## YLuNi₈Cd₂ in P4̄m2, No. 115
GGA-PBEsol results
near-Fermi-level density of states (DOS, window half-width ≈ 0.4 eV): 0.867 states/eV per atom
ΔE_mix vs. F4̄3m YNi₄Cd and F4̄3m LuNi₄Cd: 0.298 meV/atom